Calculated properties

DFT (r2SCAN) predicts that a Zn atom (bonded to 4 O; 2.62 Å from the defect) at interstitial H (charge +1; as a hydroxyl; nearest metals Ga at 2.4 Å, Zn at 2.5 Å, Zn at 2.6 Å, In at 2.9 Å and Zn at 2.9 Å) in amorphous InGaZnO4 (cooled at 270 K/ps) (remark: such values missed their lab check; a learned potential made the glass; includes a lasting rearrangement of the glass) has a quadrupole coupling C_Q of ⁶⁷Zn of 38.5 MHz and a field-gradient asymmetry η of 0.32.